Simulation summary

| Crystal | Space group | Case | Method | Remark | E_vac − E_VBM [eV] |
|---|---|---|---|---|---|
| Ba3Ho4O9 | No. 155 | (0001) slab, Ho-terminated, with 3 O beneath, from the bulk band edges | HSE | 4f levels left out | 2.72 |
| Cs3La(N3)6 | No. 2 | (001) slab, N-terminated, with N and CsN beneath, from the bulk band edges | HSE | - | 5.73 |